Simulation summary

zinc-blende GaAs, Ga monovacancy adjacent to S on the As site (V_Ga–S_As), charge 0, spin 1, about Cs symmetry, nucleus: Ga with 4 As at 2.44 to 2.47 Å, 2.44 Å from the atom with the most spin, mean of 2 alike; HSE06 (remark: the ground state is unsure; the isotropic part lacks core polarization); ⁶⁹Ga A-tensor eigenvalue of least magnitude: -21.3 MHz; ⁶⁹Ga principal hyperfine coupling constant (second largest in magnitude): -26.2 MHz; principal value of A(⁶⁹Ga) with the greatest magnitude: -27.7 MHz